crystal & case & functional & remark & core-level In 3d5/2 binding energy (from the vacuum level of the adsorbate-free surface, calibrated to one measured line) [eV] \\
\hline
bixbyite-phase In2O3(111) after hydroxylation, with 3.4 OH/nm² in bridging positions & surface In atom (bonded to 5 O, and to N of the adsorbate; 1.6 Å below the adsorbate-free surface's top heavy atom) beside the adsorbed product of the step O-H* + SiH(NMe2)3 → O-SiH(NMe2)2* + HNMe2, θ = 0.56 nm⁻² & r2SCAN ΔSCF on r2SCAN+rVV10 geometries & its lab check passed, but had no case like this; its calibration, in a metal, may not carry over; the product may have lower forms & 448.50 \\